Calculated properties

Calculations on one triplet O2 molecule in amorphous-phase SiO2 (at one cell's bottleneck, in a ring of 9 Si and 9 O atoms, centred 2.25 Å from the nearest atom of the undisturbed glass, closest contact O to O 2.56 Å, at the transition state) with r²SCAN+rVV10 (remark: a learned potential made the glass; the search can miss sites where the gas takes an electron or reacts) yield a net Bader charge on the molecule of -0.03 e, a proportion of the isolated molecule's spin that remains localised on it of 0.99, a molecular bond length of 1.224 Å, a largest atomic displacement u_max (glass atoms only) of 0.29 Å and a distortion energy of the glass matrix of 0.27 eV.